Computed values

Within vdW-DF2, MoRuCo (P6<sub>3</sub>/mmc, No. 194) (uniaxial strain ∥ [1-100]: +0.75%) is found to have a D(E) averaged from about 0.2 eV below to about 0.2 eV above E<sub>F</sub> of 0.833 states/eV per atom, a strain-induced change in total energy of 0.679 meV/atom and a uniaxial normal stress (compression negative) of 2.296 GPa.
CuGaSTe (R3m) was studied in HSE06+D3(BJ), where its calculated bandgap equals 0.61 eV.